{"formula": "amorphous InGaZnO4 of low density (5.53 g/cm³)", "case": "O atom (bonded to 2 In and 1 Ga; 3.82 Å from the defect) at an O vacancy holding two H (charge +2; as one H on metal and a hydroxyl; the missing O was bonded to 1 In, 1 Ga and 1 Zn; nearest metals Zn at 1.9 Å, In at 2.1 Å, Ga at 2.7 Å, Zn at 3.4 Å and Zn at 3.4 Å)", "xc": "LAK on r2SCAN geometries", "remark": "such values missed their lab check; a learned potential made the glass", "¹⁷O C_Q [MHz]": 3.45}
{"formula": "elementary step cyclo[CH2CH2CH2CH2CH2]* → cyclo[CH2CH2CH2CH2CH]* + H* on the Ru(10-15) surface", "xc": "r2SCAN+rVV10//rev-vdW-DF2", "remark": "not checked against measurements", "reaction energy with each species adsorbed separately [eV]": -0.64}
{"formula": "dimerized (100) face of Si0.5Ge0.5 (2×1 reconstruction, every dimer atom singly H-terminated)", "case": "reaction Si-H* + AsH3 → Si-AsH2* + H2, surface cell area 1.22 nm², p = 10 Pa", "xc": "transition-state theory on optB88-vdW//r2SCAN+rVV10", "remark": "r2SCAN+rVV10 missed its lab check on sticking probabilities; one random arrangement of the alloy; with estimated vibrations", "common logarithm of the forward reaction rate coefficient (per second, from the adsorbed state) at 250 °C": -6.1}
{"formula": "wz-Ga0.75Sc0.25N with a cation-site Y concentration of 16.7%", "case": "zero external stress, random alloy modelled by one Ga28Sc12Y8N48 SQS", "xc": "DFT (PBEsol)", "remark": "not checked against measurements", "k_t² [%]": 17.7}